Simulation summary

[HISS] Pb₅S₂Se₄Sn (C2/m) (remark: doubtful: it includes the strain energy of another functional's geometry): enthalpy of mixing ΔH_mix from the Immm end members Pb₃SSe₂ and Sn₃SSe₂ = 8.944 meV/atom